V5CAs3 (space group P63/mcm); DFT-r2SCAN; largest atom-resolved magnetic moment 0.93 μ_B; magnetic polarization J 0.00 T; absolute value of the spin polarization at E_F 0.00 %; energy gain of the FM state over the most stable alternative spin configuration -16 meV per magnetic atom